crystal; system; functional; remark; distance from Si to its nearest bonded O neighbour [angstrom]; distance from Si to its farthest bonded O neighbor [angstrom]; substrate–adsorbate bond distance d(Si–O) [angstrom]
dried amorphous SiO2, with strained, exposed Si and 1.4 free OH per nm²; "surface Si atom (bonded to 4 O, and to O of the adsorbate; 1.5 Å below the adsorbate-free surface's top heavy atom) beside intact adsorbed benzaldehyde, coverage 0.69 per nm²"; r2SCAN+rVV10; "one small patch, and a learned potential made the glass; the surface is metastable, as it has a lower form; at best metastable, as a reacted form is lower"; 1.70; 1.73; 1.83